At the PET-OMAD-S (machine-learned potential) level, monoclinic GeSSe (Cc) (-1% uniaxial strain along [001]) shows an energy relative to the unstrained cell of 0.327 meV/atom and a uniaxial stress, positive in tension of -0.399 GPa.
At the DFT (PBEsol) level, a nanosheet of GST124 (+0.5% uniaxial strain in its plane, at right angles to a shortest lattice vector) shows an energy relative to the unstrained cell of 0.094 meV/atom and a uniaxial stress, positive in tension of 0.453 N/m.
At the DFT (PBEsol) level, trigonal GaScYN3 (P3m1) (-3.6% biaxial strain in the (0001) plane, other dimensions held) shows an energy relative to the unstrained cell of 50.56 meV/atom and a mean in-plane stress, positive in tension of -20.72 GPa.
At the rigid-ion Morse (force field) level, monoclinic ordered Ge0.25Si0.75O2 (C2) (-1.5% biaxial strain in the (001) plane) shows an energy relative to the unstrained cell of 0.906 meV/atom and a mean in-plane stress, positive in tension of -0.721 GPa.